Computed values

| compound | space group | method | energy of formation [eV per atom] |
|---|---|---|---|
| Ga4AlBAs4Sb2 | Cm | r2SCAN | -0.3 |
| Fe2PtNi9 | Cmmm | r2SCAN | -0.1 |